sillimanite (Al2SiO5), Zn_Al defect (6-fold site), 1 in 8 | DFT-r2SCAN | net spin magnetic moment per cell: 1 μ_B | maximum site-projected spin moment: 0.169 μ_B
TaW3S7Se [No. 156], P_S defect (site 5 of 7), 4.76% P | PBE+D3(BJ) | a-axis length: 3.207 angstrom | cell length c: 24.23 angstrom | avg. dopant–NN distance (3 neighbors): 2.458 angstrom | volume change per atom: -0.066 %
Si2CGe [No. 186], B_C defect, 1 in 8 | DFT-PBE | a-axis length: 3.467 angstrom | cell length c: 11.96 angstrom | avg. dopant–NN distance (4 neighbors): 2.057 angstrom | volume change per atom: 1.095 %
PtCoSi2(100) slab [No. 31], 10.3 Å film | DFT-PBE (remark: doubtful: it includes the strain energy of another functional's geometry) | surface energy per unit area: 1.93 J m⁻²
TiGeSi, (010) slab, about 9 Å thick (on the ordered crystal's own axes), with Pd for the outermost Ge | WC | theoretical bandgap: 0.00 eV
corundum-type titanium(III) oxide(0001) slab, 7.0 Å film | DFT-r2SCAN | surface energy per unit area: 1.84 J m⁻²
InScSi2O7 [No. 5], Li_i⁰ defect, 33-atom cell | DFT-PBE (remark: doubtful) | maximum site-projected spin moment: 0.364 μ_B
Ga3PAsSb [P3m1], (11-20) surface, 4.1 Å film | DFT-PBE | theoretical bandgap: 1.57 eV
Ru2LaSi2(101) slab [No. 139], 3.9 Å film | DFT-PBE | average nearest-neighbor distance: 2.474 angstrom | extent of the slab's atomic coordinates along the surface normal: 2.942 angstrom | minimum interatomic distance: 2.314 angstrom
epsilon-gallium telluride, two-dimensional structure, 3 layers | HSE06@PBE | E_vac − E_CBM: 3.73 eV
Hf2ZrSnS8 [C2/m] | PET-MAD-S 1.6 (machine-learned potential) | average volume per atom: 23.5 Å³/atom
ordered Ga1.5Al1.5As1.5Sb0.5Bi(010) slab [No. 8], 6.4 Å film | DFT (LDA) | theoretical minimum direct band gap: 0.307 eV
rocksalt yttrium bismuthide(001) slab, 12.7 Å film | revPBE | work function φ: 3.88 eV
NiCoGeSi3(11-20) slab [No. 160], 7.6 Å film | DFT-PBEsol | density of states within about 0.2 eV of the Fermi energy: 0.450 states/eV per atom
boron antimonide (BSb), Ge_B defect in a sheet, 1 in 16 | DFT-PBE | a-axis length: 3.747 angstrom | out-of-plane distance between the outermost atoms: 1.658 angstrom | avg. dopant–NN distance (3 neighbors): 2.678 angstrom | areal strain based on area per atom: 0.531 %
MnP-type nickel germanide(001) slab, 8.6 Å film | DFT-PBEsol | average nearest-neighbor distance: 2.332 angstrom | extent of the slab's atomic coordinates along the surface normal: 7.483 angstrom | minimum interatomic distance: 2.321 angstrom